DFT results

With HSE06, we obtain for oxygen vacancy near the a-Al2O3/a-SiO2 interface (1.7 Å into the amorphous SiO2 from interface 1, at a site bonded to 2 Si) (remark: one site in one model; this method missed its lab check) an a_iso (29Si, atom with the most spin, q = +1) of -1352.4 MHz.
Calculations on Cu at the Σ5 (001) twist boundary in face-centred cubic Ir (substituting on the most open Ir site, one solute atom per 0.74 nm²) with r2SCAN (remark: this method missed its lab check) yield a segregation energy from substitutional solution in bulk iridium (negative when the solute is bound) of -0.25 eV.
Calculations on MoCp(CO)2(NO) adsorbed on Mo(321) precovered with 1.8 (Cp) per nm² (1.67 nm² cell) with rev-vdW-DF2 (remark: an adsorbed state may be short-lived) yield a longest C-O bond length in the adsorbate of 1.41 Å, a Mo-N bond length of the adsorbed species of 2.07 Å and a N-O bond length of the adsorbed species of 1.47 Å.
Calculations on a wurtzite AlN(0001) capacitor with shorted CoAl(110) electrodes (8 cation planes thick, CsCl-type CoAl strained to fit the film, abrupt single-domain model) with HSE06 band edges on the r2SCAN+rVV10 line-up (remark: this method missed its lab check) yield an n-type Schottky barrier with polarisation pointing away from the interface of 2.61 eV, a conduction-band offset from the electrode Fermi level (P toward the interface) of 3.16 eV, a p-type SBH (polarization away from the interface) of 3.07 eV and a Schottky barrier for holes ΦBp (P toward the contact) of 2.52 eV.